Computed values

Au6Cu7 [No. 166], (10-11) facet, 8.4 Å thin film by r²SCAN -> avg. NN distance rNN 2.546 Å, height difference between the highest and lowest nuclei in the film 7.582 Å, minimum atomic pair distance r_min 2.449 Å
Nb3As2P [Imm2], (010) surface, 10.2 Å film by r²SCAN -> avg. NN distance rNN 2.528 Å, height difference between the highest and lowest nuclei in the film 8.777 Å, minimum atomic pair distance r_min 2.411 Å
NaCuC2 [No. 123], (110) facet, 15.8 Å thin film by HSE -> avg. NN distance rNN 1.763 Å, height difference between the highest and lowest nuclei in the film 13.52 Å, minimum atomic pair distance r_min 1.239 Å
Sc6Rh5Ge [No. 71], (001) facet, 6.8 Å thin film by r²SCAN -> avg. NN distance rNN 2.722 Å, height difference between the highest and lowest nuclei in the film 4.756 Å, minimum atomic pair distance r_min 2.637 Å
RbGdO2 [No. 166], (11-20) facet, 7.0 Å thin film by GGA-PBEsol -> avg. NN distance rNN 2.331 Å, height difference between the highest and lowest nuclei in the film 5.804 Å, minimum atomic pair distance r_min 2.123 Å
CaLa2ZrO6 [No. 14], (010) facet, 9.0 Å thin film by HSE -> avg. NN distance rNN 2.145 Å, height difference between the highest and lowest nuclei in the film 7.737 Å, minimum atomic pair distance r_min 1.942 Å
Mo3MnAl2C2 [P3m1], (11-20) surface, 4.4 Å film by GGA-PBEsol -> avg. NN distance rNN 2.149 Å, height difference between the highest and lowest nuclei in the film 3.269 Å, minimum atomic pair distance r_min 1.884 Å
MgAg8In2 [C2/m], (001) surface, 12.6 Å film by r²SCAN -> avg. NN distance rNN 2.859 Å, height difference between the highest and lowest nuclei in the film 11.71 Å, minimum atomic pair distance r_min 2.752 Å
palladium sulfide [No. 194], (11-20) facet, 5.4 Å thin film by GGA-PBEsol -> avg. NN distance rNN 2.395 Å, height difference between the highest and lowest nuclei in the film 3.497 Å, minimum atomic pair distance r_min 2.394 Å
RuCoCu, (10-10) slab, ≈9 Å thick, Cu → Pd substitution at the outermost Cu sites by GGA-PBEsol -> avg. NN distance rNN 2.454 Å, vertical distance between the top and bottom atoms 8.261 Å, nearest-neighbour distance from a substitution site to the rest of the slab 2.549 Å
In2Ga2P3As [No. 8], (010) facet, 10.1 Å thin film by HSE -> avg. NN distance rNN 2.406 Å, height difference between the highest and lowest nuclei in the film 8.640 Å, minimum atomic pair distance r_min 2.301 Å
NbNiGe [No. 62], (100) facet, 6.2 Å thin film by r²SCAN -> avg. NN distance rNN 2.418 Å, height difference between the highest and lowest nuclei in the film 5.881 Å, minimum atomic pair distance r_min 2.280 Å